Computed values

Within r2SCAN, Mn2CoB2 [Cmmm] is found to have a max. atomic moment of 2.71 μB, a μ0M of 1.76 T, a magnitude of the spin polarization at the Fermi level of 53 % and an energy change from FM to the most stable non-FM ordering of 52 meV per magnetic atom. Within r2SCAN, Y2Hf3O9 [P-1] is found to have a formation energy per atom of -3.88 eV per atom. Within r2SCAN+rVV10, KSrBi [Pnma] is found to have a net magnetic moment μ of 0.00 μB per atom. Ga5Sb4P [I-4] was studied in HSE06, where its calculated energy gap equals 1.06 eV. Within r2SCAN, SrLu3GaSiO9 [P21/c] is found to have a formation energy per atom of -3.35 eV per atom. Within r2SCAN, the (110) surface of CsBaBiUO7 [Imma] is found to have a surface energy of 0.76 J m⁻². ZnInON [Pca21] was studied in perturbation theory (r2SCAN), where its high-frequency dielectric constant ε∞ used in the AMSET calculation equals 6.8. the OsTe3(101) surface [Pnnm] was studied in r2SCAN+rVV10, where its WF equals 4.67 eV.